When a single interstitial Co atom in a-Nb$_{2}$O$_{5}$ (Fermi level at mid-gap) is calculated with DD-PBE0 on r2SCAN geometries (remark: not checked against measurements; a learned potential made the glass), the most stable charge state is 2 e.

We ran PBEsol on r2SCAN geometries on an extra Mo atom in amorphous sp²-bonded BN (Fermi level at mid-gap) (remark: not checked against measurements; the glass is a bond-switching model; this method may prefer other sites) and found that its most stable charge state is 1 e.

When an interstitial W impurity in carbon-doped silicon oxide (SiCOH) with 2 CH3 per 3 Si (Fermi level at mid-gap) is calculated with HSE06 on r2SCAN geometries (remark: not checked against measurements; the glass is a bond-switching model; a higher charge may be more stable; no lower charge was tried), the most stable charge state is 0.00 e.

We ran r2SCAN+rVV10 on r2SCAN geometries on a single interstitial Ta atom in a-Al$_{2}$O$_{3}$ (Fermi level at mid-gap) (remark: not checked against measurements; a learned potential made the glass; a higher charge may be more stable) and found that its most stable charge state is 3 e.

We ran DD-PBE0 on r2SCAN geometries on an extra Ag atom in amorphous SiO$_{2}$ with one OH group per six Si (Fermi level at mid-gap) (remark: not checked against measurements; the glass is a bond-switching model) and found that its most stable charge state is 1 e.

We ran PBEsol on r2SCAN geometries on an extra Ir atom in amorphous GeSe2 (Fermi level at mid-gap) (remark: not checked against measurements; a learned potential made the glass; the guest binds to a flaw of the glass in some cells) and found that its most stable charge state is 1 e.

When V_P at the In core of the Lomer edge dislocation in cubic InP in F$\bar{4}$3m (Burgers vector 1/2⟨110⟩, line along ⟨110⟩, glide plane (001), core structure: 5/7 ring, one defect per 16.7 Å of line) is calculated with HSE06 on r2SCAN geometries (remark: not checked against measurements; the crystal between the cell's cores is strongly sheared), the most stable charge state (at the core, Fermi level at mid-gap) is 1 e, the most stable charge state (in the bulk, Fermi level at mid-gap) is 1 e, the transition level above the bulk valence band (+3/+1, in the bulk) is 0.28 eV and the transition level above the bulk valence band (+1/-1, in the bulk) is 1.07 eV.

When Ti_Al at an a-type edge threading dislocation in hexagonal AlN in P6$_{3}$mc (Burgers vector 1/3⟨11-20⟩, line along [0001], glide plane (1-100), core structure: 4 ring, one defect per 10.0 Å of line) is calculated with HSE06 on r2SCAN geometries (remark: not checked against measurements), the most stable charge state (at the core, Fermi level at mid-gap) is 0.00 e, the most stable charge state (in the bulk, Fermi level at mid-gap) is 1 e, the transition level above the bulk valence band (+1/0, at the core) is 2.49 eV, the transition level above the bulk valence band (+1/0, in the bulk) is 3.54 eV and the transition level above the bulk valence band (0/-1, in the bulk) is 4.93 eV.

When an extra Ca atom in hydrogenated amorphous silicon carbonitride (SiCN:H) with 21% H (Fermi level at mid-gap) is calculated with r2SCAN+rVV10 on r2SCAN geometries (remark: not checked against measurements; the glass is a bond-switching model; no lower charge was tried; the guest binds to a flaw of the glass in some cells), the most stable charge state is 0.00 e.

When Mg substituting for Ga at the Ga core of a 90° Shockley partial in cubic GaSb in F$\bar{4}$3m (Burgers vector 1/6⟨112⟩, line along ⟨110⟩, glide plane (111), core structure: glide set, with the double-period reconstruction, one defect per 17.3 Å of line) is calculated with HSE06 on r2SCAN geometries (remark: not checked against measurements; an electronic state is unsure), the most stable charge state (at the core, Fermi level at mid-gap) is -1 e and the most stable charge state (in the bulk, Fermi level at mid-gap) is -1 e.

We ran HSE06 on r2SCAN geometries on an extra Au atom in organosilicate glass (SiCOH) with CH$_{2}$ as a quarter of its bridges (Fermi level at mid-gap) (remark: not checked against measurements; the glass is a bond-switching model; no lower charge was tried) and found that its most stable charge state is -1 e.

When B_C substitutional defect at a 90° Shockley partial with Si core in cubic CSi in F$\bar{4}$3m (Burgers vector 1/6⟨112⟩, line along ⟨110⟩, glide plane (111), core structure: glide set, with the double-period reconstruction, one defect per 12.3 Å of line) is calculated with HSE06 on r2SCAN geometries (remark: not checked against measurements), the most stable charge state (at the core, Fermi level at mid-gap) is 1 e, the most stable charge state (in the bulk, Fermi level at mid-gap) is -1 e, the transition level above the bulk valence band (+1/-1, at the core) is 1.48 eV, the transition level above the bulk valence band (+1/0, in the bulk) is 0.13 eV and the transition level above the bulk valence band (0/-1, in the bulk) is 0.67 eV.

We ran HSE06 on r2SCAN geometries on Li_i at the 90° As-core Shockley partial in cubic AsGa in F$\bar{4}$3m (Burgers vector 1/6⟨112⟩, line along ⟨110⟩, glide plane (111), core structure: glide set, with the double-period reconstruction, one defect per 16.0 Å of line) (remark: not checked against measurements) and found that its most stable charge state (at the core, Fermi level at mid-gap) is -3 e and its most stable charge state (in the bulk, Fermi level at mid-gap) is 1 e.

When a single interstitial La atom in a-In$_{2}$O$_{3}$ (Fermi level at mid-gap) is calculated with r2SCAN+rVV10 on r2SCAN geometries (remark: not checked against measurements; a learned potential made the glass), the most stable charge state is 3 e.

When Fe on Ga's site at the perfect basal screw dislocation in GaN in P63mc (Burgers vector 1/3⟨11-20⟩, line along ⟨11-20⟩, core structure: shuffle set, in the middle of a six-membered ring, one defect per 12.7 Å of line) is calculated with HSE06 on r2SCAN geometries (remark: not checked against measurements), the most stable charge state (at the core, Fermi level at mid-gap) is 0.00 e, the most stable charge state (in the bulk, Fermi level at mid-gap) is 0.00 e, the transition level above the bulk valence band (+1/0, at the core) is 0.40 eV, the transition level above the bulk valence band (0/-1, at the core) is 2.13 eV and the transition level above the bulk valence band (0/-1, in the bulk) is 2.73 eV.

When one excess Y atom in amorphous Si-rich silicon nitride (SiN) hydrogenated to 13 at.% H (Fermi level at mid-gap) is calculated with HSE06 on r2SCAN geometries (remark: not checked against measurements; the glass is a bond-switching model), the most stable charge state is 1 e.

We ran HSE06 on r2SCAN geometries on Pb_Si at the 60° perfect dislocation in cubic Si in Fd$\bar{3}$m (Burgers vector 1/2⟨110⟩, line along ⟨110⟩, glide plane (111), core structure: glide set, with a 5/7 ring and its core atoms paired along the line, one defect per 15.4 Å of line) (remark: not checked against measurements) and found that its most stable charge state (at the core, Fermi level at mid-gap) is 0.00 e and its most stable charge state (in the bulk, Fermi level at mid-gap) is 0.00 e.

We ran DD-PBE0 on r2SCAN geometries on an excess Rh atom dissolved in OSG (SiCOH) with 1 methyl : 3 Si (Fermi level at mid-gap) (remark: not checked against measurements; the glass is a bond-switching model) and found that its most stable charge state is 1 e.

We ran DD-PBE0 on r2SCAN geometries on an extra Y atom in porous OSG (SiCOH) with CH3:Si = 2:3 (Fermi level at mid-gap) (remark: not checked against measurements; the glass is a bond-switching model; a higher charge may be more stable) and found that its most stable charge state is 1 e.

When a single interstitial Zn atom in a-Na$_{2}$Si$_{2}$O$_{5}$ (Fermi level at mid-gap) is calculated with r2SCAN (remark: not checked against measurements; a learned potential made the glass), the most stable charge state is 2 e.

When a-C:H (36% H) containing one added Co atom (Fermi level at mid-gap) is calculated with r2SCAN+rVV10 on r2SCAN geometries (remark: not checked against measurements; the glass is a bond-switching model; charge or spin leaves the guest in some cells), the most stable charge state is 0.00 e.

When a single interstitial Rh atom in a-MgAl$_{2}$O$_{4}$ (Fermi level at mid-gap) is calculated with DD-PBE0 on r2SCAN geometries (remark: not checked against measurements; a learned potential made the glass), the most stable charge state is 1 e.

When a single added Zn atom in borophosphosilicate glass of composition B:P:Si = 3:2:14 (Fermi level at mid-gap) is calculated with PBEsol on r2SCAN geometries (remark: not checked against measurements; the glass is a bond-switching model; no lower charge was tried), the most stable charge state is 0.00 e.

When an added nickel atom in borosilicate glass with B:Si = 4:15 (Fermi level at mid-gap) is calculated with HSE06 on r2SCAN geometries (remark: not checked against measurements; the glass is a bond-switching model), the most stable charge state is 1 e.